According to GLLB-SC, zinc-blende SiSn (biaxially strained by -0.75% in the (111) plane) has a hole mass (harmonic mean over directions) of 0.125 m_e.